{"compound": "sodium zinc antimonide", "space_group": "No. 129", "system": "cell and coordinates from the r²SCAN meta-GGA", "method": "LAK", "remark": "its Fermi surface is small, so slight doping could change this greatly; it has a gap, or nearly one, in some functional, so may be no metal", "(ρ₀λ)_a, constant mean free path [×10⁻¹⁶ Ω m²]": 132, "ρλ along the c axis at constant λ [×10⁻¹⁶ Ω m²]": 831, "resistivity-mean free path product ρλ in the constant-λ approximation (from the orientationally averaged conductivity) [×10⁻¹⁶ Ω m²]": 184}
{"compound": "NiZnSb (nickel zinc antimonide)", "space_group": "No. 216", "system": "cell and coordinates from the r²SCAN meta-GGA", "method": "HSE06 hybrid DFT", "ρ₀λ figure of merit in the constant-mean-free-path approximation [×10⁻¹⁶ Ω m²]": 9.88}
{"compound": "cubic Laves phase Al2La", "space_group": "Fd-3m", "method": "TASK", "remark": "not checked against measurements", "ρ₀λ figure of merit in the constant-mean-free-path approximation [×10⁻¹⁶ Ω m²]": 17.8}
{"compound": "Sm-type lithium", "method": "LAK", "remark": "not checked against measurements", "(ρ₀λ)_a, constant mean free path [×10⁻¹⁶ Ω m²]": 9.98, "ρλ along the c axis at constant λ [×10⁻¹⁶ Ω m²]": 9.71, "direction-averaged ρ₀λ product (constant mean free path approximation) [×10⁻¹⁶ Ω m²]": 9.89}
{"compound": "Y6Pt13Ga4", "space_group": "Im-3m", "system": "r2SCAN structure", "method": "LAK", "ρ₀λ figure of merit in the constant-mean-free-path approximation [×10⁻¹⁶ Ω m²]": 29.9}
{"compound": "Zr₃As₂ (zirconium arsenide)", "space_group": "No. 62", "system": "structure optimized with r2SCAN, axes chosen so that a > c > b", "method": "DFT (PBEsol)", "(ρ₀λ)_a, constant mean free path [×10⁻¹⁶ Ω m²]": 31.4, "product of bulk resistivity and electron mean free path for current along b, with constant mean free path [×10⁻¹⁶ Ω m²]": 36.0, "ρλ along the c axis at constant λ [×10⁻¹⁶ Ω m²]": 24.4, "resistivity-mean free path product ρλ in the constant-λ approximation (from the orientationally averaged conductivity) [×10⁻¹⁶ Ω m²]": 29.8}
{"compound": "CrSi2-type HfSn₂", "system": "cell and coordinates from the r²SCAN meta-GGA", "method": "DFT (PBEsol)", "(ρ₀λ)_a, constant mean free path [×10⁻¹⁶ Ω m²]": 15.1, "ρλ along the c axis at constant λ [×10⁻¹⁶ Ω m²]": 18.7, "resistivity-mean free path product ρλ in the constant-λ approximation (from the orientationally averaged conductivity) [×10⁻¹⁶ Ω m²]": 16.1}
{"compound": "YNi₄B (yttrium nickel boride)", "space_group": "No. 191", "method": "HSE06 hybrid DFT", "remark": "not checked against measurements; this method has a lower state, which isn't used", "(ρ₀λ)_a, constant mean free path [×10⁻¹⁶ Ω m²]": 28.8, "ρλ along the c axis at constant λ [×10⁻¹⁶ Ω m²]": 9.65, "direction-averaged ρ₀λ product (constant mean free path approximation) [×10⁻¹⁶ Ω m²]": 17.3}